Simulation summary

Within r2SCAN with semicore states, an O atom (bonded to 2 Ga and 2 Zn at 1.91 to 2.19 Å) in amorphous In-Ga-Zn-O (In:Ga:Zn = 1:3:6) (undefected host, quenched structure no. 5) (remark: such values missed their lab check; a learned potential made the glass) is found to have a ¹⁷O quadrupole coupling C_Q (eQV_zz/h) of 3.64 MHz.

An O atom (bonded to 3 Ga; 3.79 Å from the defect) at an O vacancy (charge +2; the missing O was bonded to 3 Ga; nearest metals Ga at 2.1 Å, Ga at 2.4 Å, Ga at 3.0 Å, Ga at 3.1 Å and Ga at 3.6 Å) in amorphous In-Ga oxide (In:Ga = 1:5) was studied in LAK on r2SCAN geometries (remark: such values missed their lab check; a learned potential made the glass; includes a lasting rearrangement of the glass), where its ¹⁷O quadrupole coupling C_Q (eQV_zz/h) equals 4.54 MHz.

An O atom (bonded to 1 Ga and 3 Zn; 3.24 Å from the defect) at an O vacancy holding one H (charge -1; as H on metal; the missing O was bonded to 1 Ga and 2 Zn; nearest metals Zn at 1.5 Å, Zn at 2.1 Å, Ga at 2.7 Å, Ga at 2.9 Å and Ga at 3.4 Å) in amorphous Ga-Zn oxide (Ga:Zn = 1:1) was studied in DFT-r2SCAN (remark: such values missed their lab check; a learned potential made the glass; metals trap two of the electrons), where its ¹⁷O quadrupole coupling C_Q (eQV_zz/h) equals 1.90 MHz and its quadrupolar asymmetry parameter η_Q equals 0.22.

Within DFT-r2SCAN, an O atom (bonded to 3 In; 2.83 Å from the defect) at interstitial H (charge -1; as a hydroxyl; nearest metals Ga at 2.3 Å, In at 2.7 Å, In at 2.8 Å, In at 2.9 Å and In at 3.1 Å) in In-Ga-O in the amorphous phase (In:Ga at. ratio 3:1) (remark: such values missed their lab check; a learned potential made the glass; metals trap two of the electrons, and in HSE06 such forms are almost never as stable as charge +1; includes a lasting rearrangement of the glass) is found to have a ¹⁷O quadrupole coupling C_Q (eQV_zz/h) of 5.58 MHz and a quadrupolar asymmetry parameter η_Q of 0.44.

An O atom (bonded to 1 Ga and 2 Zn; 3.14 Å from the defect) at an O vacancy (charge +2; the missing O was bonded to 1 In, 1 Ga and 1 Zn; nearest metals Ga at 2.4 Å, In at 2.5 Å, Zn at 2.6 Å, Ga at 2.8 Å and Zn at 3.3 Å) in low-density amorphous InGaZnO4 (5.24 g/cm³) was studied in HSE06 on r2SCAN geometries (remark: such values missed their lab check; a learned potential made the glass), where its ¹⁷O quadrupole coupling C_Q (eQV_zz/h) equals 5.11 MHz.

Within r2SCAN with semicore states, an O atom (bonded to 2 In, 1 Ga and 1 Zn at 2.01 to 2.15 Å) in amorphous In-Ga-Zn-O (In:Ga:Zn = 5:1:3) (undefected host, quenched structure no. 6) (remark: such values missed their lab check; a learned potential made the glass) is found to have a ¹⁷O quadrupole coupling C_Q (eQV_zz/h) of 2.09 MHz.

Within DFT-r2SCAN, an O atom (bonded to 2 In and 1 Ga; 3.51 Å from the defect) at interstitial H (charge -1; as H on metal; nearest metals In at 1.8 Å, In at 2.2 Å, In at 2.5 Å, Ga at 3.0 Å and Ga at 3.2 Å) in amorphous In-Ga oxide (In:Ga = 1:1) (remark: such values missed their lab check; a learned potential made the glass; usually not the lowest form at this charge) is found to have a ¹⁷O quadrupole coupling C_Q (eQV_zz/h) of 4.59 MHz and a quadrupolar asymmetry parameter η_Q of 0.66.

Within HSE06 on r2SCAN geometries, an O atom (bonded to 2 In and 1 Zn; 3.46 Å from the defect) at an O vacancy holding two H (charge 0; as two H on metals; the missing O was bonded to 2 In and 1 Ga; nearest metals In at 1.8 Å, In at 2.1 Å, Ga at 2.9 Å, In at 3.2 Å and In at 3.5 Å) in amorphous In-Ga-Zn oxide (In:Ga:Zn = 10:1:1) (remark: such values missed their lab check; a learned potential made the glass) is found to have a ¹⁷O quadrupole coupling C_Q (eQV_zz/h) of 4.46 MHz.

Within HSE06 on r2SCAN geometries, an O atom (bonded to 3 Ga; 2.75 Å from the defect) at interstitial H (charge -1; as H on metal; nearest metals Ga at 1.5 Å, Ga at 2.5 Å, Ga at 2.8 Å, Ga at 3.0 Å and Ga at 3.1 Å) in Ga-Zn-O in the amorphous phase (Ga:Zn at. ratio 2:1) (remark: such values missed their lab check; a learned potential made the glass; usually not the lowest form at this charge) is found to have a ¹⁷O quadrupole coupling C_Q (eQV_zz/h) of 4.98 MHz.

An O atom (bonded to 2 In and 2 Zn; 3.50 Å from the defect) at an O vacancy holding two H (charge +2; as one H on metal and a hydroxyl; the missing O was bonded to 1 In and 2 Zn; nearest metals Zn at 1.7 Å, In at 2.1 Å, Zn at 2.5 Å, In at 3.4 Å and In at 3.5 Å) in In-Zn-O in the amorphous phase (In:Zn at. ratio 2:1) was studied in LAK on r2SCAN geometries (remark: such values missed their lab check; a learned potential made the glass), where its ¹⁷O quadrupole coupling C_Q (eQV_zz/h) equals -2.97 MHz.

An O atom (bonded to 3 In; 3.20 Å from the defect) at an O vacancy (charge 0; the missing O was bonded to 2 In and 2 Ga; nearest metals Ga at 1.7 Å, Ga at 1.8 Å, In at 2.0 Å, In at 2.4 Å and In at 3.5 Å) in amorphous In-Ga-Zn-O (In:Ga:Zn = 3:2:1) was studied in DFT-r2SCAN (remark: such values missed their lab check; a learned potential made the glass; includes a lasting rearrangement of the glass), where its ¹⁷O quadrupole coupling C_Q (eQV_zz/h) equals 6.13 MHz and its quadrupolar asymmetry parameter η_Q equals 0.20.

An O atom (bonded to 1 In and 2 Ga; 3.84 Å from the defect) at an O vacancy holding one H (charge -1; as H on metal; the missing O was bonded to 1 In and 2 Ga; nearest metals Ga at 1.5 Å, In at 1.6 Å, Ga at 2.3 Å, Ga at 3.3 Å and In at 3.4 Å) in In-Ga-O in the amorphous phase (In:Ga at. ratio 1:2) was studied in LAK on r2SCAN geometries (remark: such values missed their lab check; a learned potential made the glass; metals trap two of the electrons, and in HSE06 such forms are almost never as stable as charge +1), where its ¹⁷O quadrupole coupling C_Q (eQV_zz/h) equals 6.07 MHz.

An O atom (bonded to 3 In; 3.73 Å from the defect) at interstitial H (charge +1; as a hydroxyl; nearest metals Ga at 2.3 Å, In at 2.6 Å, In at 2.7 Å, In at 2.9 Å and In at 2.9 Å) in amorphous In-Ga-Zn-O (In:Ga:Zn = 2:3:1) was studied in LAK on r2SCAN geometries (remark: such values missed their lab check; a learned potential made the glass), where its ¹⁷O quadrupole coupling C_Q (eQV_zz/h) equals 5.39 MHz.

An O atom (bonded to 1 In and 2 Ga; 3.93 Å from the defect) at an O vacancy (charge +2; the missing O was bonded to 2 In and 1 Ga; nearest metals Ga at 2.1 Å, In at 2.2 Å, In at 2.3 Å, In at 3.1 Å and Zn at 3.4 Å) in amorphous In-Ga-Zn-O (In:Ga:Zn = 3:1:1) was studied in DFT-r2SCAN (remark: such values missed their lab check; a learned potential made the glass), where its ¹⁷O quadrupole coupling C_Q (eQV_zz/h) equals 4.63 MHz and its quadrupolar asymmetry parameter η_Q equals 0.06.

An O atom (bonded to 2 In, 1 Ga and 1 Zn at 1.83 to 2.35 Å) in amorphous In-Ga-Zn oxide (In:Ga:Zn = 2:1:3) (defect-free, quenched sample 7) was studied in r2SCAN with semicore states (remark: such values missed their lab check; a learned potential made the glass), where its ¹⁷O quadrupole coupling C_Q (eQV_zz/h) equals -2.86 MHz.

Within LAK on r2SCAN geometries, an O atom (bonded to 4 In at 2.14 to 2.33 Å) in amorphous In2O3 (a-In2O3) (undefected host, quenched structure no. 5) (remark: such values missed their lab check; a learned potential made the glass) is found to have a ¹⁷O quadrupole coupling C_Q (eQV_zz/h) of -1.74 MHz.

Within DFT-r2SCAN, an O atom (bonded to 4 Zn; 2.55 Å from the defect) at an O vacancy holding two H (charge 0; as two H on metals; the missing O was bonded to 4 Zn; nearest metals Zn at 1.6 Å, Zn at 1.8 Å, Zn at 2.3 Å, Zn at 2.6 Å and Zn at 3.4 Å) in Ga-Zn-O in the amorphous phase (Ga:Zn at. ratio 1:2) (remark: such values missed their lab check; a learned potential made the glass) is found to have a ¹⁷O quadrupole coupling C_Q (eQV_zz/h) of -3.11 MHz and a quadrupolar asymmetry parameter η_Q of 0.83.

An O atom (bonded to 2 In and 2 Zn; 2.67 Å from the defect) at an O vacancy (charge 0; the missing O was bonded to 4 Zn; nearest metals Zn at 1.6 Å, Zn at 1.7 Å, Zn at 1.8 Å, Zn at 2.4 Å and Zn at 3.4 Å) in In-Zn-O in the amorphous phase (In:Zn at. ratio 1:2) was studied in DFT-r2SCAN (remark: such values missed their lab check; a learned potential made the glass), where its ¹⁷O quadrupole coupling C_Q (eQV_zz/h) equals -1.82 MHz and its quadrupolar asymmetry parameter η_Q equals 0.24.

Within HSE06 on r2SCAN geometries, an O atom (bonded to 2 Ga and 1 Zn; to 3 Ga and 1 Zn without the defect; 2.70 Å from the defect) at an O vacancy (charge +2; the missing O was bonded to 2 Ga and 1 Zn; nearest metals Zn at 2.0 Å, Ga at 2.4 Å, Ga at 3.0 Å, Zn at 3.5 Å and In at 3.6 Å) in amorphous In-Ga-Zn-O (In:Ga:Zn = 1:4:1) (remark: such values missed their lab check; a learned potential made the glass) is found to have a ¹⁷O quadrupole coupling C_Q (eQV_zz/h) of 4.95 MHz.

Within r2SCAN with semicore states, an O atom (bonded to 1 Ga and 2 Zn at 1.84 to 1.96 Å) in amorphous In-Ga-Zn-O (In:Ga:Zn = 1:2:1) (undefected host, quenched structure no. 8) (remark: such values missed their lab check; a learned potential made the glass) is found to have a ¹⁷O quadrupole coupling C_Q (eQV_zz/h) of 4.72 MHz.

Within HSE06 on r2SCAN geometries, an O atom (bonded to 4 In; 3.80 Å from the defect) at interstitial H (charge +1; as a hydroxyl; nearest metals In at 2.7 Å, Zn at 2.7 Å, Zn at 2.8 Å, In at 2.8 Å and In at 2.9 Å) in amorphous In-Ga-Zn-O (In:Ga:Zn = 4:1:1) (remark: such values missed their lab check; a learned potential made the glass) is found to have a ¹⁷O quadrupole coupling C_Q (eQV_zz/h) of -2.80 MHz.

Within HSE06 on r2SCAN geometries, an O atom (bonded to 4 Zn; 2.81 Å from the defect) at interstitial H (charge -1; as H on metal; nearest metals Zn at 1.6 Å, Zn at 1.7 Å, Zn at 2.8 Å, Zn at 3.1 Å and Zn at 3.2 Å) in In-Zn-O in the amorphous phase (In:Zn at. ratio 1:3) (remark: such values missed their lab check; a learned potential made the glass; usually not the lowest form at this charge; includes a lasting rearrangement of the glass) is found to have a ¹⁷O quadrupole coupling C_Q (eQV_zz/h) of -1.90 MHz.

Within LAK on r2SCAN geometries, an O atom (bonded to 2 In and 1 Ga; 3.79 Å from the defect) at interstitial H (charge -1; as a hydroxyl; nearest metals Zn at 2.4 Å, Zn at 2.5 Å, Ga at 2.9 Å, Ga at 3.2 Å and In at 3.3 Å) in amorphous In-Ga-Zn-O (In:Ga:Zn = 3:1:2) (remark: such values missed their lab check; a learned potential made the glass; it may ionize in a larger cell; metals trap two of the electrons, and in HSE06 such forms are almost never as stable as charge +1; includes a lasting rearrangement of the glass) is found to have a ¹⁷O quadrupole coupling C_Q (eQV_zz/h) of 3.10 MHz.

An O atom (bonded to 1 In and 2 Zn; to 2 In and 2 Zn without the defect; 2.14 Å from the defect) at an O vacancy (charge 0; the missing O was bonded to 1 In and 2 Zn; nearest metals Zn at 1.9 Å, Zn at 2.0 Å, Ga at 2.7 Å, In at 2.7 Å and Zn at 3.5 Å) in amorphous In-Ga-Zn-O (In:Ga:Zn = 1:1:2) was studied in LAK on r2SCAN geometries (remark: such values missed their lab check; a learned potential made the glass), where its ¹⁷O quadrupole coupling C_Q (eQV_zz/h) equals -2.64 MHz.

Within r2SCAN with semicore states, an O atom (bonded to 3 Ga at 1.83 to 1.95 Å) (the 2nd highest in coupling of 3 such) in Ga-Zn-O in the amorphous phase (Ga:Zn at. ratio 5:1) (undefected host, quenched structure no. 4) (remark: such values missed their lab check; a learned potential made the glass) is found to have a ¹⁷O quadrupole coupling C_Q (eQV_zz/h) of 5.28 MHz.

Within LAK on r2SCAN geometries, an O atom (bonded to 2 Ga and 1 Zn; 3.72 Å from the defect) at interstitial H (charge +1; as a hydroxyl; nearest metals Ga at 2.4 Å, Zn at 2.6 Å, In at 3.0 Å, Ga at 3.1 Å and Zn at 3.3 Å) in amorphous In-Ga-Zn-O (In:Ga:Zn = 1:3:2) (remark: such values missed their lab check; a learned potential made the glass) is found to have a ¹⁷O quadrupole coupling C_Q (eQV_zz/h) of 3.64 MHz.

Within LAK on r2SCAN geometries, an O atom (bonded to 1 Ga and 2 Zn at 1.82 to 2.04 Å) in Ga-Zn-O in the amorphous phase (Ga:Zn at. ratio 1:5) (undefected host, quenched structure no. 3) (remark: such values missed their lab check; a learned potential made the glass; the sign means little, as η is near 1) is found to have a ¹⁷O quadrupole coupling C_Q (eQV_zz/h) of 4.46 MHz.

An O atom (neighbours In at 2.07 Å (which has 5 O), In at 2.07 Å (6 O), In at 2.26 Å (6 O), In at 2.48 Å (6 O); 2.74 Å from the defect) at an O vacancy (charge +2; the missing O was bonded to 1 In and 2 Zn; nearest metals In at 2.2 Å, Zn at 2.3 Å, Zn at 2.5 Å, In at 3.2 Å and In at 3.7 Å) in In-Zn-O in the amorphous phase (In:Zn at. ratio 5:1) was studied in DFT-r2SCAN (remark: such values missed their lab check; a learned potential made the glass), where its ¹⁷O quadrupole coupling C_Q (eQV_zz/h) equals 3.41 MHz and its quadrupolar asymmetry parameter η_Q equals 0.61.

An O atom (bonded to 4 Zn; 3.10 Å from the defect) at an O vacancy holding one H (charge +1; as H on metal; the missing O was bonded to 1 In and 2 Zn; nearest metals Zn at 1.9 Å, Zn at 2.0 Å, In at 2.3 Å, Zn at 2.8 Å and Zn at 3.1 Å) in amorphous In-Ga-Zn-O (In:Ga:Zn = 5:1:6) was studied in DFT-r2SCAN (remark: such values missed their lab check; a learned potential made the glass; includes a lasting rearrangement of the glass), where its ¹⁷O quadrupole coupling C_Q (eQV_zz/h) equals -2.21 MHz and its quadrupolar asymmetry parameter η_Q equals 0.46.